r2SCAN meta-GGA run on Zn2GaSbO6 in R3 finished: hole mass in the heaviest direction = 4.85 mₑ, holes' distance to the next band at their edge = 0.37 eV, electrons' least distance to the next band, among the states near their edge = 4.20 eV, holes' least distance to the next band, among the states near their edge = 0.00 eV
r2SCAN+rVV10 run on CdIn2Te3Se in P1 finished: hole mass in the heaviest direction = 1.74 mₑ, holes' distance to the next band at their edge = 0.02 eV, electrons' least distance to the next band, among the states near their edge = 0.82 eV, holes' least distance to the next band, among the states near their edge = 0.01 eV, distance from the electrons' edge to the other spin's = 0.00 eV, distance from the holes' edge to the other spin's = 0.00 eV
r2SCAN meta-GGA run on wurtzite CdS in P63mc finished: hole mass in the heaviest direction = 1.46 mₑ, holes' distance to the next band at their edge = 0.00 eV, least vertical distance from the electrons' band to the next, near its edge = 1.50 eV, holes' least distance to the next band, among the states near their edge = 0.00 eV [experimental value: hole mass 0.8 m_e (300 K)]
r2SCAN meta-GGA run on BaMn2N2 in I4/mmm finished: hole mass in the heaviest direction = 2.13 mₑ, holes' distance to the next band at their edge = 0.11 eV, electrons' least distance to the next band, among the states near their edge = 0.53 eV, holes' least distance to the next band, among the states near their edge = 0.00 eV
r2SCAN+rVV10 run on ilmenite-type TlSbO3 finished: hole mass in the heaviest direction = 0.99 mₑ, holes' distance to the next band at their edge = 1.81 eV, electrons' least distance to the next band, among the states near their edge = 1.48 eV, holes' least distance to the next band, among the states near their edge = 1.67 eV, mean hole mass within the layers = 0.99 mₑ
r2SCAN meta-GGA run on Sc3Ga5O12 in Pm finished: hole mass in the heaviest direction = 29.13 mₑ, holes' distance to the next band at their edge = 0.20 eV, electrons' least distance to the next band, among the states near their edge = 0.75 eV, holes' least distance to the next band, among the states near their edge = 0.04 eV, distance from the electrons' edge to the other spin's = 0.00 eV, distance from the holes' edge to the other spin's = 0.00 eV
r2SCAN meta-GGA run on GaSeCl in Pnnm finished: hole mass in the heaviest direction = 3.43 mₑ, holes' distance to the next band at their edge = 0.01 eV, electrons' least distance to the next band, among the states near their edge = 0.37 eV, holes' least distance to the next band, among the states near their edge = 0.00 eV, mean electron mass within the layers in r2SCAN = 0.28 mₑ
r2SCAN+D4 run on AgI in R3m (remark: or more) finished: hole mass in the heaviest direction = 50 mₑ
r2SCAN meta-GGA run on LaYO2Te in Cmcm finished: hole mass in the heaviest direction = 2.80 mₑ, holes' distance to the next band at their edge = 0.89 eV, electrons' least distance to the next band, among the states near their edge = 0.23 eV, holes' least distance to the next band, among the states near their edge = 0.00 eV, distance from the electrons' edge to the other spin's = 0.00 eV, distance from the holes' edge to the other spin's = 0.00 eV
r2SCAN+rVV10 run on NaSH in P4mm finished: hole mass in the heaviest direction = 5.14 mₑ, holes' distance to the next band at their edge = 1.75 eV, least vertical distance from the electrons' band to the next, near its edge = 2.11 eV, holes' least distance to the next band, among the states near their edge = 0.00 eV, distance from the electrons' edge to the other spin's = 0.00 eV, distance from the holes' edge to the other spin's = 0.00 eV
r2SCAN+rVV10 run on PbSb2O6-type SrSb2O6 in P-31m finished: hole mass in the heaviest direction = 8.12 mₑ, holes' distance to the next band at their edge = 0.44 eV, electrons' least distance to the next band, among the states near their edge = 2.89 eV, holes' least distance to the next band, among the states near their edge = 0.09 eV
r2SCAN meta-GGA run on 2H-MoTe2 in P63/mmc finished: hole mass in the heaviest direction = 1.90 mₑ, holes' distance to the next band at their edge = 0.44 eV, electrons' least distance to the next band, among the states near their edge = 0.46 eV, holes' least distance to the next band, among the states near their edge = 0.02 eV, mean electron mass within the layers in r2SCAN = 0.55 mₑ
r2SCAN+rVV10 run on MgCuSn3P5 in C2 finished: hole mass in the heaviest direction = 5.45 mₑ, holes' distance to the next band at their edge = 0.18 eV, electrons' least distance to the next band, among the states near their edge = 0.37 eV, holes' least distance to the next band, among the states near their edge = 0.10 eV, distance from the electrons' edge to the other spin's = 0.00 eV, distance from the holes' edge to the other spin's = 0.00 eV
r2SCAN+rVV10 run on Ca2PI in R-3m finished: hole mass in the heaviest direction = 2.68 mₑ, holes' distance to the next band at their edge = 0.00 eV, electrons' least distance to the next band, among the states near their edge = 1.34 eV, holes' least distance to the next band, among the states near their edge = 0.00 eV, limited density-of-states mass of the electrons = 1.15 mₑ
r2SCAN+rVV10 run on In2TeSe2 in Cm finished: hole mass in the heaviest direction = 16.433 mₑ, holes' distance to the next band at their edge = 0.02 eV, mean hole mass within the layers = 1.06 mₑ
r2SCAN meta-GGA run on CaBe2N2 in I4/mcm finished: hole mass in the heaviest direction = 7.95 mₑ, holes' distance to the next band at their edge = 0.49 eV, least vertical distance from the electrons' band to the next, near its edge = 1.91 eV, holes' least distance to the next band, among the states near their edge = 0.24 eV, distance from the electrons' edge to the other spin's = 0.00 eV, distance from the holes' edge to the other spin's = 0.00 eV
r2SCAN+rVV10 run on B1 PbS finished: hole mass in the heaviest direction = 0.16 mₑ, holes' distance to the next band at their edge = 1.92 eV, electrons' least distance to the next band, among the states near their edge = 1.50 eV, holes' least distance to the next band, among the states near their edge = 1.82 eV [experimental value: hole mass 0.1 m_e (approximate)]
r2SCAN+rVV10 run on KSnSb in P63mc finished: hole mass in the heaviest direction = 1.21 mₑ, holes' distance to the next band at their edge = 0.73 eV, electrons' least distance to the next band, among the states near their edge = 0.49 eV, holes' least distance to the next band, among the states near their edge = 0.59 eV, distance from the electrons' edge to the other spin's = 0.00 eV, distance from the holes' edge to the other spin's = 0.00 eV
r2SCAN+rVV10 run on MnCl3 in Cc finished: hole mass in the heaviest direction = 13.2 mₑ, holes' distance to the next band at their edge = 0.69 eV, electrons' least distance to the next band, among the states near their edge = 0.00 eV, holes' least distance to the next band, among the states near their edge = 0.48 eV
r2SCAN+rVV10 run on Ba2Pb in Pnma finished: hole mass in the heaviest direction = 1.10 mₑ, holes' distance to the next band at their edge = 0.14 eV, electrons' least distance to the next band, among the states near their edge = 0.34 eV, holes' least distance to the next band, among the states near their edge = 0.00 eV, mean mass of the heavier carrier = 0.46 mₑ, contrast between the electrons' and the holes' directions = 1.7
r2SCAN meta-GGA run on Li2O in Fm-3m finished: hole mass in the heaviest direction = 2.18 mₑ, holes' distance to the next band at their edge = 0.00 eV, electrons' least distance to the next band, among the states near their edge = 5.00 eV, holes' least distance to the next band, among the states near their edge = 0.00 eV
r2SCAN+rVV10 run on Cs3AuSn4 in Pmmn finished: hole mass in the heaviest direction = 36.93 mₑ, holes' distance to the next band at their edge = 0.01 eV, electrons' least distance to the next band, among the states near their edge = 0.00 eV, holes' least distance to the next band, among the states near their edge = 0.00 eV, mean mass of the heavier carrier = 0.62 mₑ, contrast between the electrons' and the holes' directions = 3.6
DFT (PBE) run on RbAu in Pm-3m finished: hole mass in the heaviest direction = 0.23 mₑ, density-of-states mass of the holes = 0.22 mₑ, holes' distance to the next band at their edge = 2.13 eV, holes' least distance to the next band, among the states near their edge = 2.03 eV, complexity factor of the electrons = 4.1
r2SCAN+rVV10 run on InBr in I41/amd finished: hole mass in the heaviest direction = 15.73 mₑ, holes' distance to the next band at their edge = 1.10 eV, electrons' least distance to the next band, among the states near their edge = 1.05 eV, holes' least distance to the next band, among the states near their edge = 0.76 eV, mean mass of the heavier carrier = 0.38 mₑ
r2SCAN+rVV10 run on BaSe2 in I4/mcm finished: hole mass in the heaviest direction = 2.59 mₑ, holes' distance to the next band at their edge = 1.15 eV, electrons' least distance to the next band, among the states near their edge = 0.62 eV, holes' least distance to the next band, among the states near their edge = 1.00 eV, distance from the electrons' edge to the other spin's = 0.00 eV, distance from the holes' edge to the other spin's = 0.00 eV
r2SCAN meta-GGA run on InOI in Cmcm (remark: or more) finished: hole mass in the heaviest direction = 50 mₑ
a calculation of effective masses (r2SCAN on HSE06+D3's structure, without spin-orbit coupling) run on In7Zr2Se6Cl9 in P-6 (remark: or more) finished: hole mass in the heaviest direction = 50 mₑ
r2SCAN meta-GGA run on TlBiTe2 in R-3m finished: hole mass in the heaviest direction = 0.25 mₑ, holes' distance to the next band at their edge = 1.08 eV, electrons' least distance to the next band, among the states near their edge = 0.54 eV, holes' least distance to the next band, among the states near their edge = 0.62 eV, complexity factor of the electrons in r2SCAN = 0.90
a calculation of effective masses (r2SCAN on HSE06+D3's structure, without spin-orbit coupling) run on ordered HfSe0.4S2.6 in P21/m finished: hole mass in the heaviest direction = 3.30 mₑ, holes' distance to the next band at their edge = 0.21 eV, electrons' least distance to the next band, among the states near their edge = 0.00 eV, holes' least distance to the next band, among the states near their edge = 0.03 eV, distance from the electrons' edge to the other spin's = 0.00 eV, distance from the holes' edge to the other spin's = 0.00 eV
r2SCAN meta-GGA run on NaSnN in P63mc finished: hole mass in the heaviest direction = 3.29 mₑ, holes' distance to the next band at their edge = 1.07 eV, electrons' least distance to the next band, among the states near their edge = 1.33 eV, holes' least distance to the next band, among the states near their edge = 0.39 eV, mean electron mass within the layers in r2SCAN = 0.23 mₑ
r2SCAN+rVV10 run on RbAu3Se2 in P-3m1 finished: hole mass in the heaviest direction = 0.96 mₑ, holes' distance to the next band at their edge = 0.00 eV, electrons' least distance to the next band, among the states near their edge = 1.07 eV, holes' least distance to the next band, among the states near their edge = 0.00 eV, mean mass of the heavier carrier = 0.48 mₑ, contrast between the electrons' and the holes' directions = 1.8
r2SCAN+rVV10 run on AgGaTeSe in Pna21 finished: hole mass in the heaviest direction = 1.20 mₑ, holes' distance to the next band at their edge = 0.17 eV, electrons' least distance to the next band, among the states near their edge = 0.69 eV, holes' least distance to the next band, among the states near their edge = 0.09 eV, distance from the electrons' edge to the other spin's = 0.00 eV, distance from the holes' edge to the other spin's = 0.00 eV